First-principles data

tetragonal BaAgTeF in P4/nmm | r2SCAN+rVV10 | ΔE(VB1–VB2): 0.00 eV
triclinic Cu$_{2}$InRuO$_{6}$ in P$\bar{1}$ | r2SCAN meta-GGA | volume per atom: 11.2 A^3/atom
trigonal KPdScCl$_{6}$ in P312 | r2SCAN+rVV10 | volume per atom: 27.3 A^3/atom
Sc2Co6B in I4/mmm | r2SCAN meta-GGA | K$_{0}$: 157 GPa